chlorine adatom on the (0001) surface of cobalt
functional: optB88-vdW//rev-vdW-DF2
remark: the same calculation in rev-vdW-DF2 missed its lab check on binding energies
harmonic free energy of adsorption at 10 Pa and 200 °C: -2.72 eV
harmonic free energy of adsorption at 10 Pa and 300 °C: -2.51 eV
harmonic free energy of adsorption at 10 Pa and 400 °C: -2.30 eV

Al(CH2CHCH2)(N(CH3)2)2 adsorbed at the CoAl(110) facet with mixed aluminum and cobalt termination
functional: RPBE//rev-vdW-DF2
remark: the same calculation in rev-vdW-DF2 missed its lab check on binding energies; the program warned about an electronic state
harmonic free energy of adsorption at 10 Pa and 200 °C: 0.60 eV
harmonic free energy of adsorption at 10 Pa and 300 °C: 0.97 eV
harmonic free energy of adsorption at 10 Pa and 400 °C: 1.34 eV

SiCl2F2 adsorbed on Si-terminated IrSi(011) (axes b < a < c)
functional: r²SCAN+rVV10//rev-vdW-DF2
remark: the same calculation in rev-vdW-DF2 missed its lab check on binding energies
harmonic free energy of adsorption at 10 Pa and 200 °C: 0.74 eV
harmonic free energy of adsorption at 10 Pa and 300 °C: 0.98 eV
harmonic free energy of adsorption at 10 Pa and 400 °C: 1.21 eV

NO surface species on a RuAl(100) slab with aluminum termination
functional: optB88-vdW//rev-vdW-DF2
remark: the same calculation in rev-vdW-DF2 missed its lab check on binding energies
harmonic free energy of adsorption at 10 Pa and 200 °C: -2.14 eV
harmonic free energy of adsorption at 10 Pa and 300 °C: -1.88 eV
harmonic free energy of adsorption at 10 Pa and 400 °C: -1.62 eV

HCHO on the Co/Si-terminated (100) surface of CoSi
functional: rev-vdW-DF2
remark: this method missed its lab check on binding energies
harmonic free energy of adsorption at 10 Pa and 200 °C: -0.20 eV
harmonic free energy of adsorption at 10 Pa and 300 °C: 0.06 eV
harmonic free energy of adsorption at 10 Pa and 400 °C: 0.31 eV

CH3I adsorbed on Al-terminated θ-CuAl2(001)
functional: r²SCAN+rVV10//rev-vdW-DF2
remark: the same calculation in rev-vdW-DF2 missed its lab check on binding energies
harmonic free energy of adsorption at 10 Pa and 200 °C: 0.54 eV
harmonic free energy of adsorption at 10 Pa and 300 °C: 0.75 eV
harmonic free energy of adsorption at 10 Pa and 400 °C: 0.95 eV

atomic I adsorbed on Si-terminated tetragonal WSi2(112)
functional: RPBE//rev-vdW-DF2
remark: the same calculation in rev-vdW-DF2 missed its lab check on binding energies
harmonic free energy of adsorption at 10 Pa and 200 °C: -1.36 eV
harmonic free energy of adsorption at 10 Pa and 300 °C: -1.16 eV
harmonic free energy of adsorption at 10 Pa and 400 °C: -0.95 eV

CH3NCH2 on the Al/Ir-terminated (110) surface of IrAl
functional: optB88-vdW//rev-vdW-DF2
remark: the same calculation in rev-vdW-DF2 missed its lab check on binding energies
harmonic free energy of adsorption at 10 Pa and 200 °C: -0.20 eV
harmonic free energy of adsorption at 10 Pa and 300 °C: 0.08 eV
harmonic free energy of adsorption at 10 Pa and 400 °C: 0.36 eV

CH3CH2C(O)CHCHCCH_ads on molybdenum (110)
functional: RPBE//rev-vdW-DF2
remark: the same calculation in rev-vdW-DF2 missed its lab check on binding energies
harmonic free energy of adsorption at 10 Pa and 200 °C: -2.56 eV
harmonic free energy of adsorption at 10 Pa and 300 °C: -2.21 eV
harmonic free energy of adsorption at 10 Pa and 400 °C: -1.87 eV

C2H6 adsorbed on the Si-terminated TiSi(210) surface (b < c < a)
functional: optB88-vdW//rev-vdW-DF2
remark: the same calculation in rev-vdW-DF2 missed its lab check on binding energies
harmonic free energy of adsorption at 10 Pa and 200 °C: 0.65 eV
harmonic free energy of adsorption at 10 Pa and 300 °C: 0.86 eV
harmonic free energy of adsorption at 10 Pa and 400 °C: 1.06 eV

Zn(Me-amd)(C2H5) adsorbed on Ni(111), Me-amd: N,N'-dimethylacetamidinate
functional: r²SCAN+rVV10//rev-vdW-DF2
remark: the same calculation in rev-vdW-DF2 missed its lab check on binding energies; some starts fell apart, so it may be short-lived
harmonic free energy of adsorption at 10 Pa and 200 °C: -1.25 eV
harmonic free energy of adsorption at 10 Pa and 300 °C: -0.91 eV
harmonic free energy of adsorption at 10 Pa and 400 °C: -0.57 eV

SiI4 adsorbed on δ-Ni2Si(100) (b < a < c setting) with Ni termination
functional: optB88-vdW//rev-vdW-DF2
remark: the same calculation in rev-vdW-DF2 missed its lab check on binding energies; some starts fell apart, so it may be short-lived
harmonic free energy of adsorption at 10 Pa and 200 °C: -0.70 eV
harmonic free energy of adsorption at 10 Pa and 300 °C: -0.44 eV
harmonic free energy of adsorption at 10 Pa and 400 °C: -0.17 eV

AlH2(hfac) adsorbed on the Ru(0001) surface, hfac: hexafluoroacetylacetonate
functional: RPBE//rev-vdW-DF2
remark: the same calculation in rev-vdW-DF2 missed its lab check on binding energies; some starts fell apart, so it may be short-lived
harmonic free energy of adsorption at 10 Pa and 200 °C: 0.15 eV
harmonic free energy of adsorption at 10 Pa and 300 °C: 0.46 eV
harmonic free energy of adsorption at 10 Pa and 400 °C: 0.77 eV

CH3NCH2 adsorbed on Si-terminated PtSi(011) (axes b < a < c)
functional: rev-vdW-DF2
remark: this method missed its lab check on binding energies
harmonic free energy of adsorption at 10 Pa and 200 °C: -0.63 eV
harmonic free energy of adsorption at 10 Pa and 300 °C: -0.37 eV
harmonic free energy of adsorption at 10 Pa and 400 °C: -0.10 eV

CHF3_ads on rhodium (111)
functional: optB88-vdW//rev-vdW-DF2
remark: the same calculation in rev-vdW-DF2 missed its lab check on binding energies
harmonic free energy of adsorption at 10 Pa and 200 °C: 0.81 eV
harmonic free energy of adsorption at 10 Pa and 300 °C: 1.01 eV
harmonic free energy of adsorption at 10 Pa and 400 °C: 1.21 eV

NH3_ads on iridium (211)
functional: optB88-vdW//rev-vdW-DF2
remark: the same calculation in rev-vdW-DF2 missed its lab check on binding energies
harmonic free energy of adsorption at 10 Pa and 200 °C: -0.28 eV
harmonic free energy of adsorption at 10 Pa and 300 °C: -0.06 eV
harmonic free energy of adsorption at 10 Pa and 400 °C: 0.15 eV